| Formula | System | Theory | Core-level Cu 2p3/2 binding energy (from the Fermi level, calibrated to one measured line) [eV] | Core-level Cu 2p3/2 binding-energy shift (relative to the substrate's own line) [eV] |
|---|---|---|---|---|
| bare Cu(111) | surface Cu atom (bonded to 9 Cu, and to S of the adsorbate; 0.1 Å above the adsorbate-free surface's top heavy atom; one of 3 alike) beside intact adsorbed SH, coverage 1.14 per nm² | RPBE ΔSCF on r²SCAN+rVV10 geometries | 932.76 | -0.05 |